Calculated properties

We ran r2SCAN+rVV10 on single K atom on S-deficient freestanding monolayer 1T-HfS2, one S atom removed from the top surface (remark: this method missed its lab check; a site away from the opening is lower) and found that its depth of the deepest binding site below the free-atom energy (positive if bound) is 2.58 eV, its formation energy at the most stable site, referenced to bulk K is -1.66 eV and its energy at the most stable site relative to an adatom on the pristine sheet is 0.22 eV.
We ran RPBE on rescaled rev-vdW-DF2 geometries on Mg in place of one Si atom in the top plane of the Si-terminated tetragonal WSi2(112) surface (remark: the same calculation in rev-vdW-DF2 missed its lab check on pure metals) and found that its Mg_Si defect formation energy with chemical potentials from solid Mg and solid Si is -0.32 eV and its segregation energy E_seg with respect to the same type of site at a depth of 4.4 Å (negative if this site is favoured) is -1.84 eV.
We ran r2SCAN + a Boltzmann size-effect model on B2 ScAg [Pm-3m] ((001) top surface, current in that plane and perpendicular to [100], single crystal with fully diffuse surfaces) (remark: not checked against measurements; its bulk resistivity comes from a calculation that missed its lab check) and found that its ρ_film (5 nm, 295 K) is 24.4 uOhm cm, its ρ_film (10 nm, 295 K) is 21.8 uOhm cm and its ρ_film (20 nm, 295 K) is 20.4 uOhm cm.
When the reaction of SiH3N(CH3)2 with SiH2Cl2 to form SiH3SiHCl2 and HN(CH3)2 in the gas phase is calculated with ωB97M-V//ωB97X-D3(BJ) (remark: not checked against measurements), the activation enthalpy at 298 K relative to the separated reactants on the singlet surface is 134.1 kJ/mol.
We ran rev-vdW-DF2 on the reaction NiCl* → Ni* + Cl* on Al/Ni-terminated NiAl(110) precovered with 7.5 Al(CH3) per nm² (0.94 nm² cell) (remark: this method missed its lab check on clean surfaces' barriers; the barrier may be too high, as the path starts above the reactants' lowest state; the layer rearranges into a higher form than its reference, and a lower one may exist; a reactant or product has no intact minimum) and found that its coverage-induced shift of the transition-state energy from its clean-surface value, both relative to the gas phase is 0.43 eV.
When a single Mo adatom on the Cu(100) surface whose outermost layer is one-quarter Mg is calculated with DFT-PBEsol (remark: not checked against measurements; the adatom is metastable, as it's lower once it enters or rearranges the surface; the added element's arrangement is assumed), the hopping barrier along the easiest diffusion direction is 0.679 eV and the surface exchange barrier is 0.701 eV.
We ran RPBE on r2SCAN+rVV10 geometries on the WN(0001)/w-Al0.67Sc0.33N(0001)/WN(0001) junction in short circuit with W termination of both electrodes (8-cation-plane alloy film, zigzag-chain minority-cation order, NiAs-type WN strained to match, abrupt contacts, single-domain state) (remark: the same calculation in HSE06 missed its lab check) and found that its electron Schottky barrier height with polarization pointing away from the interface is 0.50 eV, its electron injection barrier at the electrode to which the polarization points is 1.38 eV, its φBp at the interface where P points from the electrode into the film is 2.51 eV and its p-type Schottky barrier with polarisation pointing towards the interface is 1.63 eV.
We ran DFT-PBEsol on indium-doped wurtzite Ga0.75Sc0.25N (8.33% of cation sites) (zero external stress, single Ga32Sc12In4N48 SQS cell, concerted ferroelectric switching via layered hexagonal geometry) (remark: the same calculation in r2SCAN+rVV10 missed its lab check; real films switch at far lower fields) and found that its theoretical intrinsic coercivity from the steepest slope of the polarization-reversal path, forward is 22.8 MV/cm and its intrinsic coercive field from max. dE/dP along the path, backward switching is 23.0 MV/cm.
We ran PBE0-D3(BJ)//ωB97X-D3(BJ) on the gas-phase dissociative electron attachment e⁻ + Zn(OEt) → Zn + OEt⁻ (remark: not checked against measurements) and found that its thermochemical threshold Eth(0 K) is -0.38 eV.
When an added C atom (bonded to 5 Ti at 2.08 to 2.13 Å; in the electrode's outer plane) at C on N's site (in the electrode's outer plane) in a stack of monoclinic HfO2(010) slab contacted on both sides by TiN(001), with a surplus of 3.7 O atoms nm⁻² is calculated with r2SCAN ΔSCF (remark: atoms' shifts narrowly missed their lab check; one small model of the interface; the oxide's binding energies are probably too high), the C 1s BE (vs. EF, calibrated to one measured line) is 281.88 eV.
When perovskite-phase CaTiO3 with 1 titanium substituted for calcium and 1 calcium vacancy for every 8 formula units (lowest arrangement found, stress-free, space group Pmm2, pseudocubic axes a ≤ b ≤ c) is calculated with DFT-PBEsol (remark: not checked against measurements; includes local shifts around the defects), the mean polar displacement Δ_Ti along a is 0.000 Å, the average polar shift of Ti in the b direction is 0.000 Å and the average Ti polar off-centering along c is 0.244 Å.
We ran r2SCAN+rVV10 on hydroxylated β-Ga2O3(010) (starting terminal/bridging OH = 5.8/5.8 nm⁻²) with Cl substituting for OH at a coverage of 5.8 Cl nm⁻² (in-plane supercell area: 1.37 nm2) (remark: from a provisional projection) and found that its Cl-Ga ICOHP (avg.), added Cl attached to 1 Ga is -6.17 eV and its ⟨ICOBI⟩(Cl–Ga), added Cl, CN_Ga = 1 is 0.76.
When the etch step (*O)2SiF2 + CHF3(g) → (*O)SiF3 + *OCHF2 (CHF3 breaking the Si-O back bond; once the site has reacted with 1 HF) on (101) surface of α-cristobalite SiO2 with a single-silanol density of 4.9 nm⁻² (lateral cell size: 1.63 nm²) is calculated with r2SCAN+rVV10, the interatomic distance between the newly bonded Si and F atoms in the product is 1.56 Å and the interatomic distance between the newly bonded O and C atoms in the product is 1.38 Å.
When solid Hf(C16H34N2O2)(OiPr)2 (C16H34N2O2 has SMILES CN(CCN(C)CC([O-])C(C)(C)C)CC([O-])C(C)(C)C) (molecular solid, space group: P-1, formula units per primitive cell: 2, packing: hypothetical, from the Ti analog) is calculated with rev-vdW-DF2 (remark: this method missed its lab check on differences between like compounds; this functional's sublimation energies depend on the pseudopotentials), the static sublimation energy without vibrational contributions is 140.9 kJ/mol, the enthalpy of sublimation at 298 K, estimated as the static sublimation energy minus 2RT is 135.9 kJ/mol, the energy required to separate the crystal into isolated molecules frozen at their crystal geometry is 147.7 kJ/mol and the monomer relaxation energy E(optimized) − E(crystal geometry) is -6.8 kJ/mol.
We ran PBEsol ΔSCF on r2SCAN+rVV10 geometries on a surface Hf atom (bonded to 6 O, and to N of the adsorbate; 1.7 Å below the adsorbate-free surface's top heavy atom) beside the adsorbed product of the step O-Hf(NEtMe)3* + H2O → O-Hf(NEtMe)2(OH)* + HNEtMe (earlier: Hf(NEtMe)4 binds at O-H and loses NEtMe as HNEtMe) on OH-terminated m-HfO2(-111) (terminal OH: 2.3 nm⁻², bridging OH: 2.3 nm⁻²) (adsorption density 0.76 nm⁻²) (remark: its lab check passed, but had no case like this; the product may have lower forms; less sure for a transition metal in a compound) and found that its ΔEB(Hf 4f7/2) relative to the substrate line is 0.05 eV.
We ran r2SCAN-D4//PBE0-D3(BJ) on the gas-phase reaction chd → cyclo[CH2CHCHCHCHCH] + H (chd: 1,3-cyclohexadiene) and found that its molar reaction enthalpy at 298 K is 284.1 kJ/mol.
We ran RPBE on r2SCAN+rVV10 geometries on one Bi atom on a free-standing octahedral (1T) PtS2 monolayer missing one S atom from the upper face and a nearest S atom from the lower face (remark: the same calculation in r2SCAN+rVV10 missed its lab check; may not be converged; the empty opening is metastable) and found that its depth of the deepest binding site below the free-atom energy (positive if bound) is 2.52 eV, its penetration transition-state energy vs. free atom is -0.30 eV, its energy at the most stable site relative to an adatom on the pristine sheet is -2.45 eV and its energy of the penetration transition state referenced to the adatom on the pristine sheet is -0.22 eV.
We ran a mean-field microkinetic model on RPBE//rev-vdW-DF2 (worse than guessing on published processes) on Ru deposition on an Ru(0001) substrate by thermal ALD with sequential exposures to Ru(PF3)5 and then CH3CH(CH3)OH (doses: 10 Pa for 2 s then 100 Pa for 10 s, with 5 s purges) (remark: this model missed its lab check; no growth of Ru; that may be false, as this functional puts deposition too far uphill) and found that its net areal density of Ru atoms added per cycle at 100 °C is 0.00 atoms/nm², its net areal density of Ru atoms added per cycle at 200 °C is 0.00 atoms/nm², its net areal density of Ru atoms added per cycle at 300 °C is 0.00 atoms/nm² and its net areal density of Ru atoms added per cycle at 400 °C is 0.00 atoms/nm².
When gaseous HfOF⁻ (singlet, anion of: fluorooxohafnium) is calculated with ωB97X-D3(BJ), the ZPVE is 0.101 eV.
When an O atom (bonded to 2 In, 1 Ga and 1 Zn; 2.93 Å from the defect) at an O vacancy (charge +2; the missing O was bonded to 2 In, 1 Ga and 1 Zn; nearest metals Zn at 2.0 Å, In at 2.3 Å, In at 2.4 Å, Ga at 2.5 Å and Ga at 2.7 Å) in amorphous multicomponent oxide with In, Ga and Zn cations in a mole ratio of 4:2:3 is calculated with HSE06 on r2SCAN geometries (remark: such values missed their lab check; a learned potential made the glass), the C_Q(¹⁷O) is 2.94 MHz.
When an O atom (bonded to 1 Ga and 3 Zn; 2.96 Å from the defect) at an O vacancy (charge +2; the missing O was bonded to 1 In, 1 Ga and 2 Zn; nearest metals Zn at 2.6 Å, Zn at 2.9 Å, Ga at 3.1 Å, In at 3.1 Å and In at 3.4 Å) in amorphous multicomponent oxide with In, Ga and Zn cations in a mole ratio of 3:1:2 is calculated with DFT (r2SCAN) (remark: not checked against measurements; a learned potential made the glass; includes a lasting rearrangement of the glass; without the cell's charged background, about 0.2 eV higher per unit of positive charge; with the core hole its sign may differ), the initial-state O 1s core-level binding energy shift relative to the O average in the defect-free film is 0.01 eV and the O 1s BE shift (initial state only, same atom, defective minus pristine) is 0.22 eV.
When gallium-doped wurtzite Al0.75Sc0.25N (8.33% of cation sites) ((0001) film, -2% biaxial strain, one Al32Sc12Ga4N48 SQS, single-domain) is calculated with DFT-PBEsol (remark: not checked against measurements), the piezoelectric coefficient e33 is 1.60 C/m2, the piezoelectric coefficient e31 is -0.76 C/m2, the piezoelectric coefficient e15 is -0.43 C/m2 and the substrate-clamped piezoelectric coefficient (e31,f) is -1.49 C/m2.
We ran DFT (r2SCAN) on hexagonal CuLuSi [P63/mmc] (DFT-r2SCAN optimised crystal structure) and found that its ⟨vF⟩ is 5.23 ×10⁵ m/s.
We ran DFT (r2SCAN) on an N atom with a dangling bond and two back bonds to Si near the boundary between nitridated SiO2 and the (110) Si substrate (0.3 Å into the amorphous SiO2 from interface 2, total charge 0, reaction: N• + H2 → N-H + H) (remark: one path at one site in one model; the released atom ends up bonded, not free; not checked against measurements) and found that its ΔE‡ (forward) is 0.61 eV, its ETS − EFS is 1.53 eV and its ΔE_rxn is -0.92 eV.
We ran B2GP-PLYP-D3(BJ)//ωB97X-D3(BJ) on the gas-phase EI fragmentation pathway Se(CF3)2 + e⁻ → [Se(CF3)]⁺ + CF3 + 2e⁻ (remark: not checked against measurements) and found that its thermochemical threshold Eth(0 K) is 12.51 eV.
When an O atom (neighbours Ga at 1.90 Å (which has 4 O), Zn at 2.04 Å (5 O), Zn at 2.12 Å (5 O), In at 2.17 Å (6 O)) in amorphous InGaZnO4 (quenched, defect-free, sample ID 5, 1 eV broadening applied, energy calibrant: measured ZnO peak) is calculated with LAK with a full core hole on r2SCAN geometries (remark: not checked against measurements; a learned potential made the glass), the σ_peak (O K-edge absorption, 1st of 3 peaks) is 1.24 Mb, the maximum cross-section σ_max of O K-edge absorption peak 2 of 3 is 0.74 Mb and the O K-edge XAS peak height (absolute cross section, 3rd of 3 peaks) is 0.63 Mb.
When hexagonal ZnSrSi [P63/mmc] (DFT-r2SCAN optimised crystal structure) is calculated with hybrid DFT (HSE06), the ballistic conductance per unit area across the (0001) plane is 0.0288 ×10¹⁵ S/m², the ballistic conductance per unit area across the (10-10) plane is 0.0683 ×10¹⁵ S/m², the ballistic conductance per unit area across the (11-20) plane is 0.0685 ×10¹⁵ S/m² and the ballistic conductance per unit area across the (10-11) plane is 0.0647 ×10¹⁵ S/m².
When a magnesium substitutional on germanium (Mg_Ge) in zinc-blende GeSi (ordered host, 1×10²⁰ defects per cm³ in charge state -2, excluding free-carrier scattering) is calculated with PBEsol (partly with r2SCAN force constants) + T-matrix and Boltzmann transport (remark: the same calculation in r2SCAN missed its lab check on dopants that give free carriers; the change in the bonds probably reaches beyond the atoms calculated; the real, disordered material conducts heat much less well), the mean phonon-defect scattering rate τ⁻¹ at 0.5 THz from the mass perturbation VM alone is 0.0052 ns⁻¹, the mean phonon-defect scattering rate τ⁻¹ at 1 THz from the mass perturbation VM alone is 0.085 ns⁻¹, the mean phonon-defect scattering rate τ⁻¹ at 1.5 THz from the mass perturbation VM alone is 0.45 ns⁻¹, the mean phonon-defect scattering rate τ⁻¹ at 2 THz from the mass perturbation VM alone is 1.9 ns⁻¹, the mean phonon-defect scattering rate τ⁻¹ at 3 THz from the mass perturbation VM alone is 21 ns⁻¹ and the mean phonon-defect scattering rate τ⁻¹ at 4 THz from the mass perturbation VM alone is 51 ns⁻¹.
When an isolated neutral Cl–Cd atom pair (lowest unrestricted SCF solution located) is calculated with scalar-relativistic r2SCAN, the expectation value of S² at a separation of 1.3 Å is 0.75, the expectation value of S² at a separation of 1.4 Å is 0.75, the expectation value of S² at a separation of 1.5 Å is 0.75, the expectation value of S² at a separation of 1.6 Å is 0.75, the expectation value of S² at a separation of 1.8 Å is 0.75 and the expectation value of S² at a separation of 2 Å is 0.75.
We ran hybrid DFT (HSE06) on wurtzite Al0.75Sc0.25N with Y on 8.33% of the cation sites (stress-free, one quasi-random Al32Sc12Y4N48 cell, single domain) (remark: not checked against measurements) and found that its elastic stiffness constant C11 is 296 GPa, its elastic stiffness constant C12 is 147 GPa, its elastic stiffness constant C13 is 128 GPa, its elastic stiffness constant C33 is 221 GPa and its elastic stiffness constant C44 is 98 GPa.
When an O atom (bonded to 2 Ga and 1 Zn; 3.44 Å from the defect) at interstitial H (charge +1; as a hydroxyl; nearest metals Zn at 2.3 Å, Zn at 2.3 Å, In at 2.6 Å, Ga at 2.8 Å and In at 3.0 Å) in amorphous In-Ga-Zn oxide (In:Ga:Zn = 2:1:1) is calculated with DFT (r2SCAN) (remark: such values missed their lab check; a learned potential made the glass), the C_Q(¹⁷O) is 4.13 MHz and the asymmetry parameter of the nuclear quadrupole interaction is 0.31.
We ran RPBE//rev-vdW-DF2 on SiH3SiH2SiH2(ads) → SiH3SiH2(ads) + SiH2(ads) on ScSi(010) (Sc/Si termination, cell axes c < a < b) (remark: not checked against measurements; the program warned about an electronic state) and found that its energy change of the surface reaction, each species adsorbed on its own is -0.30 eV.